First-principles data

Formula	Method	Remark	n-SBH [eV]	p-SBH [eV]
P42/mnm IrO2(100) on P-62m NaO(10-10)	r²SCAN+rVV10 with HSE06 band edges	this method failed a lab check: a barrier's change between two metals on one substrate	1.69	2.29
PtAl (111)/BAs (111)A, fit 4	r²SCAN+rVV10 with HSE06 band edges	this method failed a lab check: a barrier's change between two metals on one substrate	1.43	0.320
Fm-3m Ag(111) on Pnma GdGaO3(100)	r²SCAN+rVV10 with HSE06 band edges	this method failed a lab check: a barrier's change between two metals on one substrate; 4f levels left out	1.89	3.94
P63/mmc Sr(0001) on Fm-3m KCl(100)	r²SCAN+rVV10 with HSE06 band edges	this method failed a lab check: a barrier's change between two metals on one substrate	0.724	5.87
α-W (100)/AlN (10-10), fit 2	r²SCAN+rVV10 with HSE06 band edges	this method failed a lab check: a barrier's change between two metals on one substrate	2.15	3.49
FeCo (110)/ThO2 (110)	r²SCAN+rVV10 with HSE06 band edges	this method failed a lab check: a barrier's change between two metals on one substrate	2.15	3.88
TmIn3 (100)/BaS (100)	r²SCAN+rVV10 with HSE06 band edges	this method failed a lab check: a barrier's change between two metals on one substrate; 4f levels left out	0.208	2.86
YSi (010)/NaCl (110), fit 3	r²SCAN+rVV10 with HSE06 band edges	this method failed a lab check: a barrier's change between two metals on one substrate	1.21	5.48
TiIr3 (110)/CuAlS2 (110)	r²SCAN+rVV10 with HSE06 band edges	this method failed a lab check: a barrier's change between two metals on one substrate	1.60	1.53
NbC (100)/MgO (100), fit 2	r²SCAN+rVV10 with HSE06 band edges	this method failed a lab check: a barrier's change between two metals on one substrate	3.22	3.47
Mo2C (010)/tetragonal GeO2 (110)	r²SCAN+rVV10 with HSE06 band edges	this method failed a lab check: a barrier's change between two metals on one substrate	0.588	3.16
V2C (111)/CaO (100)	r²SCAN+rVV10 with HSE06 band edges	this method failed a lab check: a barrier's change between two metals on one substrate	1.76	3.55